DFT results

crystal	system	functional	remark	quadrupole coupling C_Q of ¹¹⁵In [MHz]	field-gradient asymmetry η
a-InGaZnO4 obtained at a quenching rate of 270 K ps⁻¹	In atom (with a share of the trapped electrons; neighbours O at 2.14, 2.28, 2.29, 2.37 and 2.50 Å; nearest metal Zn at 2.75 Å; 2.65 Å from the defect) at interstitial H (charge -1; as a hydroxyl; nearest metals Zn at 2.4 Å, Ga at 2.4 Å, Ga at 2.5 Å, In at 2.7 Å and Zn at 2.7 Å)	HSE06 on r2SCAN geometries	such values missed their lab check, which had only other elements; a learned potential made the glass; the structure isn't a minimum in HSE06; it may ionize in a larger cell; metals trap two of the electrons, and in HSE06 such forms are almost never as stable as charge +1	-317	0.56